Calculated properties

* WMo3SeTe7 (space group Pm), +1.6% biaxial strain in the (001) plane: r2SCAN+D3(BJ) unit cell dimension a 6.340 Å, cell parameter along the b axis 3.523 Å, lattice parameter c 13.66 Å, D_calc 7.862 g/cm^3, average distance from each atom to its closest neighbor 2.715 Å, minimum first-shell coordination distance d_min of Te 2.698 Å
* LiSbSe2 (space group Cm, #8): DFT-LDA D_calc 5.340 g/cm^3, average distance from each atom to its closest neighbor 2.618 Å, unit cell dimension a 5.617 Å, cell parameter along the b axis 5.614 Å, lattice parameter c 5.653 Å, cell angle beta (conventional cell) 90.67 degrees
* ScInO3 (space group R32, #155): SevenNet-l3i5 (machine-learned potential) formation energy from the elements -2.5 eV atom⁻¹
* β-Si3N4, biaxially strained by -1.6% in the (0001) plane: GGA-PBEsol calculated E_gap 3.9 eV; vs experimental value: unstrained Si3N4 (amorphous): band gap = 5.0 eV (298 K)
* Ga4Te2SeS (space group P3m1): HSE06@PBE calculated E_gap 0.9 eV
* Ni2PtPd (space group C2/m), -3% biaxial strain in the (001) plane: EAM (force field) E(ε) − E(0) 16.54 meV per atom, ⟨σ∥⟩ (tension positive) -7.098 GPa
* K2TaNbO6 (space group P4/mmm), +2.4% shear strain between [100] and [001]: GGA-PBEsol calculated E_gap 1.6 eV; vs experimental value: unstrained KTa0.5Nb0.5O3 (alloy): band gap = 3.6 eV
* ordered Mg0.2Zn0.8O (space group C2/m, #12), biaxially strained by -0.5% in the (001) plane: r²SCAN distance from zinc to the furthest atom in its first coordination sphere 2.152 Å, ε⊥ (normal to the (001) plane) 0.489 %
* InAs, +1.5% strain applied along the [111] axis: GFN1-xTB (tight binding) E(ε) − E(0) 1.003 meV per atom, uniaxial stress σ (positive in tension) 0.796 GPa
* Pb4HgRh (space group I422, #97): GGA-PBE unit cell dimension a 7.376 Å, lattice parameter c 5.769 Å, D_calc 11.98 g/cm^3, average distance from each atom to its closest neighbor 3.049 Å
* InBiSb2Te6, isolated sheet: GGA-PBEsol (remark: doubtful) calculated lowest direct bandgap 0.805 eV
* In2SbBr (space group P-6m2, #187): PBE+D3 N(E) within ~0.2 eV of EF 0.433 states/eV per atom